Pmc21 AlInN2 (100) [wurtzite (11-20)] on R-3m B6P (01-12) by r²SCAN+rVV10 => work of separation per unit area 3.59 J/m², minimum distance across the interface d_min 1.52 angstrom, interface dipole potential step ΔV -0.660 eV
Pt (001) on zircon-type HfSiO4 (100) by r²SCAN+rVV10 => interface spacing 1.80 angstrom